DFT results

According to r2SCAN meta-GGA, an In atom (bonded to 5 O; 3.51 Å from the defect) at interstitial H (charge -1; as H on metal; nearest metals Ga at 1.6 Å, Zn at 1.7 Å, In at 2.9 Å, Zn at 3.0 Å and Zn at 3.5 Å) in amorphous InGaZnO4 (a-InGaZnO4) (remark: not checked against measurements; a learned potential made the glass; usually not the lowest form at this charge; includes a lasting rearrangement of the glass; without the cell's charged background, about 0.2 eV higher per unit of positive charge; with the core hole its sign may differ) has an initial-state indium 1s core-electron binding energy minus its mean value in the film without defects of -0.05 eV and a defect-induced initial-state shift in the In 1s binding energy of the same atom of -0.01 eV.